DFT results

PET-OMAD-S (machine-learned potential) predicts that C3Si5 (P3m1) has an atomic volume of 12 Å³ per atom.